Simulation summary

- ordered Ta0.5Nb0.5 (Cmmm): r2SCAN rigidity modulus 54 GPa, Young's modulus E 149 GPa
- KNaUSiO6 (P4_2/m): r2SCAN rigidity modulus 32 GPa, Young's modulus E 84 GPa
- bismuth tungstate (C2): r2SCAN rigidity modulus 45 GPa, Young's modulus E 109 GPa
- CuPt2O3 (Ama2): r2SCAN rigidity modulus 49 GPa, Young's modulus E 135 GPa